First-principles data

crystal & symmetry & functional & remark & enthalpy of formation [eV atom⁻¹] & experiment \\
\hline
tetragonal ScMgGe2 & P4/mmm, #123 & MS-B86bl & - & -0.45 & - \\
cubic PtTiNb6 & Pm-3, #200 & r2SCAN & - & -0.25 & - \\
W2RuAg & Cmmm & r2SCAN & - & 0.47 & - \\
CdInPSe & R3m & r2SCAN & - & -0.54 & - \\
Hf2PdGa & Fm-3m & r2SCAN & - & -0.46 & - \\
rhombohedral AuMgSr2 & R3m, #160 & PET-OMat-S (machine-learned potential) & - & -0.41 & - \\
GaB3As3Sb & P3m1 & MS1 & - & 0.11 & - \\
cubic ZnLi3 & Fm-3m, #225 & r2SCAN+D3(BJ)-ATM & - & -0.09 & - \\
orthorhombic Co2Rh2SrBaAs4 & C222, #21 & r2SCAN+rVV10 & - & -0.73 & - \\
tetragonal InY3 & P4/mmm, #123 & PBEsol & - & -0.27 & - \\
monoclinic AgZnPd4Ca4 & C2/m, #12 & optPBE-vdW & - & -0.70 & - \\
tetragonal AuNiTi2 & P4mm, #99 & revTPSS & doubtful: it includes the strain energy of another functional's geometry & -0.37 & - \\
Cs2HgSe & Fm-3m & HSE06 & - & -0.83 & - \\
Ca2SnGeS4 & P2/m & RPA@r2SCAN & - & -1.34 & - \\
AgAuCdSiS4 & I-4 & AM05 & doubtful: it includes the strain energy of another functional's geometry & -0.33 & - \\
monoclinic ordered Mg0.25Zn0.75S & Pm, #6 & PBEsol & - & -0.97 & - \\
cubic perovskite BaSiO3 & Pm-3m, #221 & r2SCAN & - & -2.72 & BaSiO3 (P212121): formation enthalpy = -1618 kJ/mol (298 K) \\
rhombohedral Hg4MgSe2Te3 & R3m, #160 & MS2 & doubtful: it includes the strain energy of another functional's geometry & -0.31 & - \\
monoclinic ordered HfS1.5Se0.5 & Pm, #6 & vdW-DF-cx & - & -1.70 & - \\
BaCa2Si6 & R-3 & LDA & - & -0.42 & - \\
orthorhombic Ga3Au6NbTa2 & Cmmm, #65 & r2SCAN & - & -0.08 & - \\
rhombohedral In2Y2Se & R-3m, #166 & HSE06 & doubtful: it includes the strain energy of another functional's geometry & -1.04 & - \\
tetragonal GaAlIn4Sc6 & I4/mmm, #139 & vdW-DF-cx & - & -0.51 & - \\
RbAgBr2 & R-3m & HSE06 & - & -1.19 & - \\